Computed values

| compound | symmetry | system | functional | result |
|---|---|---|---|---|
| beta-sodium disulfide | - | +1% biaxial strain in the (0001) plane | DFT (PBEsol) | ε_zz (z normal to the (0001) plane) -0.448 % |
| Si3C5 | P-43m, No. 215 | - | SevenNet-l3i5 (machine-learned potential) | average volume per atom 9.4 Å³/atom |
| La4Mn3FeSi4 | Pmm2, No. 25 | -3% biaxial strain in the (001) plane | WC | net spin moment 0.47 μB/atom |
| Ni21C6Sb2 | Fm-3m, No. 225 | - | DFT (PBE) | cell parameter a 10.49 Å |